Compound & Space group & Functional & Calculated minimum direct band gap [eV] \\
\hline
monoclinic InAl$_3$STe$_5$ & Cm, #8 & DD-r²SCANH & 1.790 \\
SeS2 & R-3m & HSE06+D3(BJ) & 1.494 \\